* Hf1 Pd2 (I4/mmm, No. 139): DFT (r2SCAN) minimum optical phonon frequency ω_min at the Γ point (imaginary modes negative) 133.0 1/cm
* SrNiAuZn (R3m): DFT (PBEsol) heat of formation -0.34 eV atom⁻¹
* Cd4 Hg2 S1 Se4 Te1 (Cm, No. 8): r2SCAN-L (remark: doubtful: the gap is so narrow that the bands may be crossed or inverted) calculated VBM–CBM gap 0.12 eV
* S1 Sc2 Te2 (R-3m, No. 166): vdW-DF-C09 DOS within ~0.2 eV of E_F 0.236 states/eV per atom
* Ir1 La1 (R-3m, No. 166), constrained to the LaCo lattice: DFT-LDA DOS within ~0.2 eV of E_F 0.671 states/eV per atom, ⟨v_F⟩ 3.157 10⁵ m/s
* C4 Si2 Ti1 W1 (P3m1, No. 156): r2SCAN+SOC (remark: doubtful: the average over energy may be far from the value at the Fermi level itself, and can even change the other way) DOS within ~0.2 eV of E_F 0.286 states/eV per atom
* SrPbSn2O6 (R3): DFT-LDA calculated VBM–CBM gap 2.46 eV
* In3 P1 Sb2 (Imm2, No. 44): PET-OMat-S (machine-learned potential) volume 32.9 Å³/atom
* Ni5 Sn1 (R32, No. 155): DFT (PBEsol) volume 11.8 Å³/atom
* Cd2 S1 Te2 Zn1 (Imm2, No. 44): hybrid DFT (HSE06) calculated minimum direct band gap 1.439 eV
* MgCdSTe (P3m1), +1% uniaxial strain along [0001]: DFT (PBEsol) volume 28.6 Å³/atom
* Ba4 I1 P1 Te2 (I4/mmm, No. 139): PET-OMAD-S (machine-learned potential) B_0 27 GPa
* Ga1 Mo6 Sb1 (Pm-3, No. 200): HISS DOS within ~0.2 eV of E_F 0.404 states/eV per atom
* Al1 Hg2 Na1 S4 (I-42m, No. 121): PET-OMat-S+D3(BJ) (machine-learned potential) B_0 48 GPa
* Al1 Ba2 O6 Ru1 (Fm-3m, No. 225), [110]–[001] shear strain: +3%: SevenNet-l3i5 (machine-learned potential) (remark: not the ground state; without LO-TO splitting) highest Γ-point phonon frequency 681 1/cm
* In1 S3 Sc1 (P21/m, No. 11), -0.75% uniaxial strain parallel to [010]: PET-OMat-S+D3(BJ) (machine-learned potential) volume 23.4 Å³/atom
* ordered ZnSn0.5Ge0.5P2 (I-4, No. 82), constrained to the Cd2SnGeP4 lattice: hybrid DFT (HSE06) calculated minimum direct band gap 1.167 eV
* CaCuGe (P4/nmm): PET-OMat-S (machine-learned potential) heat of formation -0.45 eV atom⁻¹
* NiAs-type BeTe (P63/mmc): DFT (r2SCAN) heat of formation 0.10 eV atom⁻¹
* Al1 Cu1 Ni2 (Pmmm, No. 47): DFT (PBEsol) B_0 186 GPa
* ordered Pt4Sn0.5Ge0.5 (C2/m, No. 12): hybrid DFT (HSE06) calculated VBM–CBM gap 0.00 eV
* As10 P2 Ru3 (P-1, No. 2): SevenNet-l3i5 (machine-learned potential) polycrystalline transverse sound velocity 2.290 km/s, Θ_D (elastic) 288.4 K
* Ca1 Ir1 Zr1 (P4/nmm, No. 129): rev-vdW-DF2 calculated VBM–CBM gap 0.00 eV
* Ba4 O12 Pb1 Zr3 (Im-3m, No. 229): r2SCANh volume 14.9 Å³/atom
* Au2 Ga2 Mg1 Y1 (P-3m1, No. 164): hybrid DFT (HSE06) heat of formation -0.68 eV atom⁻¹
* ordered Cd0.5Mg0.5S (Pmn21, No. 31), -1.2% uniaxial strain parallel to [001]: DFT (r2SCAN) static k value 7.5
* Al1 Ba1 Ga1 Se4 (P4/nbm, No. 125), ε_biax = -0.75% in the (001) plane: DFT (PBEsol) volume 27.9 Å³/atom
* Sc4FeRu3 (Im-3m): DFT (r2SCAN) mixing energy relative to ScFe and ScRu in the Pm-3m structure -4.823 meV per atom, Poisson's ratio (Hill) 0.465, polycrystalline longitudinal elastic wave velocity v_l 4.877 km/s, polycrystalline transverse sound velocity 1.249 km/s, Θ_D (elastic) 166.8 K
* ordered WS1.5Te0.5 (P3m1, No. 156): vdW-DF2 (remark: doubtful: the gap is so narrow that the bands may be crossed or inverted) calculated minimum direct band gap 0.552 eV
* Ga2 In1 Pd3 Rh3 Zn3 (Cmm2, No. 35): optPBE-vdW heat of formation -0.50 eV atom⁻¹
* ordered MgSi1.5Ge0.5O5 (P-1, No. 2): DFT (r2SCAN) (remark: without LO-TO splitting) highest Γ-point phonon frequency 1048 1/cm
* Li3PS4 (lithium tetrathiophosphate) (I-43m, No. 217): hybrid DFT (HSE06) calculated minimum direct band gap 2.904 eV